Computed values

Task: estimate the optB88-vdW result for an aluminum-on-silicon substitution (AlSi) in TiSi2C3 (space group Imm2, orthorhombic) (1 in 10) (remark: doubtful: it includes the strain energy of another functional's geometry).
Answer: substitution energy 1.1 eV

Task: estimate the N12 result for Pb substituting for In in Cu2InAlS2Se2 (space group P1) (1 in 4) (remark: doubtful: it includes the strain energy of another functional's geometry).
Answer: substitution energy 1.2 eV

Q: What does r²SCAN+rVV10+SOC give for a titanium-on-tantalum substitution (TiTa) in TaNb2AlB8 (space group P6/mmm, hexagonal) (1 in 4)?
A: The substitution energy is -1.6 eV.

Q: What does DFT (PBEsol) give for Sb substituting for Ge in Li2SnGeS4 (space group Cm) (1 in 4)?
A: The substitution energy is 1.8 eV.

Q: What does DFT (r2SCAN) give for Pb substituting for Zn in stannite Cu2ZnGeS4 (space group I-42m) (1 in 4)?
A: The substitution energy is 2.0 eV.

Task: estimate the DFT (PBEsol) result for Ag substituting for Cd in BaCaCdSb2 (space group Cmc21) (1 in 6).
Answer: substitution energy 0.5 eV

Q: What does BLYP give for a tin-on-antimony substitution (SnSb) in Nb2CSb (space group R-3m, rhombohedral) (1 in 13) (remark: doubtful: it includes the strain energy of another functional's geometry)?
A: The substitution energy is 0.2 eV.

Task: estimate the DFT (PBEsol) result for a bismuth-on-tellurium substitution (BiTe) (site 5 of 5) in Be3Zn3SeTe5 (space group P3m1, trigonal) (1 in 15).
Answer: substitution energy 1.7 eV